Formula; Symmetry; Case; Theory; Remark; Result; experiment
K5NBr2; P4/mmm; -; PBE; -; "length of lattice vector a 4.855 angstrom; unit cell dimension c 11.78 angstrom; mass per unit volume 2.209 g/cm^3; avg. NN distance r_NN 3.159 angstrom; shortest K nearest-neighbour distance 2.912 angstrom; first-shell K bond distance (max.) 3.931 angstrom"; -
ordered CuI0.25Cl0.75; P-43m; -; r²SCAN; doubtful; "shortest I nearest-neighbour distance 2.566 angstrom; first-shell I bond distance (max.) 2.566 angstrom"; -
PtSb; P63/mmc; on the lattice of PtBi; PBE; -; "electronic DOS in a window of about ±0.2 eV centered on the Fermi energy 0.512 states/eV per atom; average v_F 7.709 10⁵ m/s; polycrystalline shear modulus in the Voigt-Reuss-Hill approximation 21.64 GPa; E_VRH 59.07 GPa; C11 103.9 GPa; C12 52.90 GPa"; -
HgCdSTe; R3m; -; HSE06; doubtful: the step to a band edge, which was taken from another method's bands, may not hold here; calculated band-gap energy 0.00 eV; -
VGe2Sb; P3m1; at 6 GPa; r2SCAN+D3(BJ); -; change in cell volume -9.602 %; -
TiZrBa2O6; P4/mmm; +1% uniaxial strain along [110]; rigid-ion Morse (force field); -; mean atomic volume 13.9 Å3/atom; -
ordered Hf0.5Zr0.5O2; C2/m; on the lattice of HfTiO4; PBE; -; calculated band-gap energy 4.34 eV; -
LuSi2; P6/mmm; +0.5% biaxial strain in the (0001) plane; MACE-MPA-0 (machine-learned potential); -; min. optical phonon freq. at Γ (imag. as negative) 139.9 cm-1; -
Hg2RbBO3F2; R32; -; PBE; -; mean atomic volume 22.2 Å3/atom; -
ordered MoS0.25Te1.75; P3m1; -; rev-vdW-DF2; -; "length of lattice vector a 3.488 angstrom; unit cell dimension c 27.66 angstrom; mass per unit volume 7.460 g/cm^3; avg. NN distance r_NN 2.682 angstrom; shortest Te nearest-neighbour distance 2.722 angstrom; first-shell Te bond distance (max.) 2.740 angstrom"; -
TaLuO4; P2/c; -0.75% uniaxial strain along [100]; PBE; -; calculated lowest direct bandgap 4.413 eV; -
AgAu2Sb; Amm2; -; r²SCAN; -; formation energy from the elements 0.05 eV atom⁻¹; -
Pt3S2Se4; P-3m1; -; RPBE; doubtful; electronic DOS in a window of about ±0.2 eV centered on the Fermi energy 0.178 states/eV per atom; -
cubic ZrBaO3; Pm-3m; at 8 GPa, started as Amm2; GW (G₀W₀@PBE); -; calculated lowest direct bandgap 4.939 eV; ZrBaO3 (cubic perovskite, Pm-3m) at ambient pressure: smallest direct gap 5.3 eV (Gamma-Gamma)
2H-WSSe; -; -; LDA; -; mean atomic volume 18.2 Å3/atom; -
GaSc2N3; I4/mmm; -; r²SCAN; -; calculated band-gap energy 0.85 eV; -
PtIrCoRuSi8; Pmm2; -; PBEsol; -; "length of lattice vector a 3.854 angstrom; b-axis lattice constant 5.937 angstrom; unit cell dimension c 7.600 angstrom; mass per unit volume 7.372 g/cm^3; avg. NN distance r_NN 2.359 angstrom; shortest Pt nearest-neighbour distance 2.490 angstrom"; -
InGaS2; P3m1; -; HSE06@PBE; -; calculated lowest direct bandgap 1.833 eV; -
SnCr3O8; C2/m; -; MACE-MPA-0 (machine-learned potential); without LO-TO splitting; top zone-centre optical mode 616 cm-1; -
NiCoRu2; P-6m2; -; SevenNet-0 (machine-learned potential); -; bulk modulus K 234 GPa; -
Cr3RuAs4; P2/m; -; PET-OMat-S (machine-learned potential); -; bulk modulus K 108 GPa; -
AgO2; Fd-3m; on the lattice of CuO2; vdW-DF2; -; calculated band-gap energy 0.00 eV; -
tetragonal SrHfO3; I4/mcm; -; PBE; -; mean atomic volume 14.0 Å3/atom; -
BAlP2; P-4m2; -; MACE-MPA-0 (machine-learned potential); -; bulk modulus K 80 GPa; -